Calculated properties

1. YbGeTe$_2$ in Fd$\bar{3}$m: r2SCAN+rVV10 formation energy from the elements -0.86 eV per atom
2. lithium cerium nitride (Li$_2$CeN$_2$) in P$\bar{3}$m1: r2SCAN+rVV10 formation energy from the elements -1.15 eV per atom
3. Pa-Mo compound Pa$_2$Mo in I4/mcm: r2SCAN+rVV10 formation energy from the elements 0.14 eV per atom
4. nickel bismuth antimonide (Ni$_4$Bi$_3$Sb) in Pmm2: r2SCAN meta-GGA formation energy from the elements -0.04 eV per atom